DFT results

| compound | functional | Pugh's ductility index (B/G) | speed of longitudinal sound waves [km/s] | speed of sound (transverse waves) [km/s] | mean sound velocity vm [km/s] | T_Debye [K] | minimal lattice thermal conductivity (k_min) [W/(m·K)] |
|---|---|---|---|---|---|---|---|
| alpha-KHF₂ | r2SCAN meta-GGA | 1.99 | 4.66 | 2.56 | 2.85 | 358 | 0.97 |